First-principles data

1. ligand exchange between [SiO(OH)3]⁻ and H4SiO4 yielding [Si(H2SiO4)(OH)3]⁻ and H2O in aqueous solution, ligand, in any protonation state: silicate: r²SCAN-D4/SMD//B3LYP-D4 with no outer waters (remark: not checked against measurements, and ωB97M-V/SMD's mean absolute error on binding constants is 8.1 log units) log10 of the equilibrium constant at 25 °C 3.6
2. formation of [Ta(C4H4O6)(OH)3(H2O)] from [TaO(OH)3(H2O)2] and C4H6O6 in aqueous solution with release of 2 H2O, ligand, in any protonation state: L-tartrate: r²SCAN-D4/SMD//B3LYP-D4 with no outer waters (remark: not checked against measurements, and ωB97M-V/SMD's mean absolute error on binding constants is 8.1 log units) log10 of the equilibrium constant at 25 °C 12.5
3. ligand exchange between [MoO(O2)2(OH)(H2O)]⁻ and H2O2 yielding [MoO(HO2)(O2)2(H2O)]⁻ and H2O in aqueous solution, ligand, in any protonation state: peroxide: PBE0-D3(BJ)/SMD//B3LYP-D4 with 12 explicit outer waters (remark: not checked against measurements, and ωB97M-V/SMD's mean absolute error on binding constants is 1.8 log units) log10 of the equilibrium constant at 25 °C 2.1
4. aqueous equilibrium [MoO3(OH)]⁻ + C6H5NO2 ⇌ [MoO3(C6H4NO2)(H2O)]⁻, ligand, in any protonation state: picolinate: PBE0-D3(BJ)/SMD//B3LYP-D4 with 12 explicit outer waters (remark: not checked against measurements, and ωB97M-V/SMD's mean absolute error on binding constants is 1.8 log units) log10 of the equilibrium constant at 25 °C -1.2